Q: What does r²SCAN give for Sr2InAlO5 (Cmc21) (absolute temperature 600 K)?
A: The median group speed of heat-carrying modes in the direction of poorest heat conduction is 2.3 km/s and the κ-weighted median phonon lifetime for transport along the least conductive direction is 6.1 ps.